{"compound": "GaN(0001), with H on three in four of the top Ga atoms", "system": "surface N atom (bonded to 4 Ga; 0.8 Å below the surface's top heavy atom; N-Ga 1.91 to 1.96 Å; one of 3 alike)", "method": "r2SCAN on r2SCAN+rVV10 geometries", "remark": "the slab has an unscreened polarization field", "ground-state partial charge on N from Bader analysis [e]": -1.61, "Bader atomic charge q(N) in the core-hole final state, hole charge counted [e]": -1.35}
{"compound": "bare α-Al2O3 (0001) substrate", "system": "Co atom (bonded to 7 C) of intact adsorbed CoCp(CO)2, surface coverage 0.73 nm⁻²", "method": "PBEsol ΔSCF on r2SCAN+rVV10 geometries", "remark": "not checked against measurements; less sure, as electrons probably drifted into a level that the hole pulls down; less sure for a transition metal in a compound", "core-level Co 2p3/2 binding-energy shift (relative to Co bonded to 7 C in gaseous CoCp(CO)2) [eV]": 0.52}